Computed values

Crystal & Space group & Case & Theory & Remark & Step dipole moment per period (positive if it lowers the work function) [D] \\
\hline
cubic Ni & Fm-3m, no. 225 & open step along [11-2] on the (111) surface, non-reconstructed (243) vicinal slab, 1 ML step height, 7.3 Å terrace width & LDA on rescaled PBEsol geometries & such dipoles came out smaller than the few measured ones & 0.311 \\
cubic Co & Fm-3m, no. 225 & B step (close-packed, with a triangular microfacet) on the (111) surface, non-reconstructed (553) vicinal slab, 1 ML step height, 9.2 Å terrace width & RPBE on rescaled PBEsol geometries & such dipoles came out smaller than the few measured ones & 0.198 \\
NiSi₂ & - & open step along [11-2] on the (111) surface, fluorite structure, unreconstructed, terraces terminated by a complete Si-Ni-Si trilayer, single-layer step, from vicinal (597) with terrace width 13.3 Å, third most stable edge termination in PBEsol at mid-range chemical potentials, lowest-coordinated atom 4-fold Ni, Si deficit of 1 per period relative to bulk plus terraces & r2SCAN+rVV10 on rescaled PBEsol geometries & rough, as it depends on the slab's thickness; such dipoles came out smaller than the few measured ones & 0.011 \\
cubic W & Im-3m, no. 229 & step along [01-1] (that of faces tilted towards (111)) on the (211) surface, non-reconstructed (533) vicinal slab, 1 ML step height, 14.6 Å terrace width & DFT-PBEsol & rough, as it depends on the slab's thickness; such dipoles came out smaller than the few measured ones & 0.164 \\
cubic TiN & Fm-3m, no. 225 & open step along [11-2] on the Ti-ended (111) surface, unreconstructed, step height one layer, (153) vicinal with 4.5 Å terraces, runner-up edge termination by PBEsol energy (chemical potentials midway between pure-element limits), minimum-coordination atom Ti with 2 neighbours, stoichiometric step & DFT-PBEsol & such dipoles came out smaller than the few measured ones & 0.931 \\
cubic Rh & Fm-3m, no. 225 & step along [1-12] on the (110) surface, non-reconstructed (13 11 -1) vicinal slab, 1 ML step height, 13.1 Å terrace width & DFT-PBEsol & rough, as it depends on the slab's thickness; such dipoles came out smaller than the few measured ones & -0.002 \\